First-principles data

the activated complex for carbon diffusion into the silicon-terminated (110) face of Mo3Si (C areal density 1.5 × 10¹⁴ cm⁻², lowest-energy subsurface site no deeper than 2.15 Å ↔ lowest-energy site at 2.15–4.3 Å depth) was studied in rev-vdW-DF2, where its maximum displacement of the host atoms equals 0.43 angstrom and its strain energy in the host matrix equals 1.71 eV. Within rev-vdW-DF2, S(ads) on the Rh (111) facet (S at 1.8 at./nm², strongest binding site) is found to have a maximum displacement of the host atoms of 0.10 angstrom and a strain energy in the host matrix of 0.16 eV. Within rev-vdW-DF2, subsurface interstitial O under the Si-terminated MnP-type RhSi(011) surface (axes b < a < c, 1.3 O atoms/nm², most stable site up to 2.15 Å deep) is found to have a maximum displacement of the host atoms of 0.67 angstrom and a strain energy in the host matrix of 2.04 eV. Within rev-vdW-DF2, subsurface interstitial C in stepped Mo(321) (energetically most favourable site 2.15–4.3 Å into the slab, at 1.8 C atoms per square nanometre) is found to have a maximum displacement of the host atoms of 0.53 angstrom and a strain energy in the host matrix of 1.60 eV. interstitial F in the subsurface of Si-terminated tetragonal WSi2(112) (energetically most favourable site 2.15–4.3 Å into the slab, at 1.2 F atoms per square nanometre) was studied in rev-vdW-DF2 (remark: metastable, as a structure with a displaced host atom lies lower), where its maximum displacement of the host atoms equals 0.97 angstrom and its strain energy in the host matrix equals 2.20 eV. a subsurface N interstitial in Al3Sc(111) (Al/Sc termination) (most favorable subsurface site in the top 2.15 Å for the most weakly adsorbed atom at a coverage of 4.6 N atoms per nm² (4 per supercell), the rest left on the surface) was studied in rev-vdW-DF2, where its largest atomic displacement in the host lattice caused by all the cell's nitrogen atoms together equals 0.97 angstrom and its energy needed to deform the host lattice to accommodate all N atoms in the cell equals 1.21 eV. subsurface C_i in Ir(100) (energetically most favourable site 2.15–4.3 Å into the slab, at 1.7 C atoms per square nanometre) was studied in rev-vdW-DF2 (remark: the real surface reconstructs, unlike this one), where its maximum displacement of the host atoms equals 0.20 angstrom and its strain energy in the host matrix equals 0.85 eV. Si-terminated NbSi2(10-12) with subsurface interstitial O (least strongly bound atom of the O adlayer (4.9 nm⁻², 5 per cell), lowest-energy site at a depth of 2.15 to 4.3 Å, other adatoms remaining on the surface) was studied in rev-vdW-DF2, where its largest atomic displacement in the host lattice caused by all the cell's oxygen atoms together equals 0.96 angstrom and its energy needed to deform the host lattice to accommodate all O atoms in the cell equals 2.74 eV. H/RhAl(110) (Al–Rh-terminated surface) (H at 1.3 at./nm², strongest binding site) was studied in rev-vdW-DF2, where its maximum displacement of the host atoms equals 0.06 angstrom and its strain energy in the host matrix equals 0.05 eV. atomic C on the Ru/Si-terminated CsCl-type RuSi(110) surface (C at 1.4 at./nm², strongest binding site) was studied in rev-vdW-DF2, where its maximum displacement of the host atoms equals 0.38 angstrom and its strain energy in the host matrix equals 0.66 eV. Si(ads) on the Cu (111) facet (Si at 2.0 at./nm², strongest binding site) was studied in rev-vdW-DF2, where its maximum displacement of the host atoms equals 0.06 angstrom and its strain energy in the host matrix equals 0.05 eV. Within rev-vdW-DF2, subsurface O_i in Nb(110) (1.6 × 10¹⁴ O atoms/cm², most stable position down to a depth of 2.15 Å) is found to have a maximum displacement of the host atoms of 0.63 angstrom and a strain energy in the host matrix of 0.89 eV. Within rev-vdW-DF2, an adatom of fluorine on the TaSi2(10-12) surface terminated by silicon atoms (F at 1.0 at./nm², strongest binding site) is found to have a maximum displacement of the host atoms of 0.15 angstrom and a strain energy in the host matrix of 0.12 eV. Within rev-vdW-DF2, a subsurface P interstitial in IrAl(110) (Al/Ir termination) (energetically most favourable site 2.15–4.3 Å into the slab, at 2.0 P atoms per square nanometre) (remark: a whole plane shifted sideways, so it may depend on the slab's size; metastable, as a structure with a displaced host atom lies lower) is found to have a maximum displacement of the host atoms of 0.77 angstrom and a strain energy in the host matrix of 4.72 eV. subsurface N_i in Pt(111) (energetically most favourable site 2.15–4.3 Å into the slab, at 2.1 N atoms per square nanometre) was studied in rev-vdW-DF2, where its maximum displacement of the host atoms equals 0.27 angstrom and its strain energy in the host matrix equals 1.09 eV. the transition state for diffusion of O into the Si-terminated IrSi(011) surface (axes b < a < c, 1.3 O atoms/nm², between its most stable site up to 2.15 Å deep and that 2.15 to 4.3 Å deep) was studied in rev-vdW-DF2, where its maximum displacement of the host atoms equals 0.64 angstrom and its strain energy in the host matrix equals 1.35 eV.